Computed values

## amorphous Ga-Zn-O with Ga:Zn = 2:1, Zn atom (neighbours O at 1.99, 2.02 and 2.04 Å; H at 1.71 Å; nearest metal Zn at 2.90 Å; 1.71 Å from the defect) at an O vacancy with one H 3.0 Å away (charge 0; as H on metal; the missing O was bonded to 2 Ga and 2 Zn; the metals nearest to the vacant site are Ga at 1.9 Å, Zn at 2.1 Å, Ga at 2.1 Å, Zn at 3.2 Å and Ga at 3.2 Å)
HSE06 on r2SCAN geometries results
remark: not checked against measurements; a learned potential made the glass; the isotropic part lacks core polarization; this form is never the stable one in HSE06
isotropic ⁶⁷Zn hyperfine coupling: 47.1 MHz
principal ⁶⁷Zn hyperfine value (smallest in size): 44.3 MHz
principal ⁶⁷Zn hyperfine value (middle in size): 45.2 MHz
principal ⁶⁷Zn hyperfine value (largest in size): 51.8 MHz

## Q³ α-cristobalite SiO<sub>2</sub>(101) surface (4.9 SiOH nm⁻²), band of the C-C stretch of CH bonded to two C and Hf (mixed with the bend of CH bonded to two C and Hf; the 2nd highest in wavenumber of 3 such; 6 modes per cell) at the reacting site after the step O-H* + Hf(MeCp)2Me(OMe) → O-Hf(MeCp)2Me* + MeOH, 1.6 nm² cell
rev-vdW-DF2 results
remark: the product may have lower forms
mean length of the stretching bonds: 1.421 Å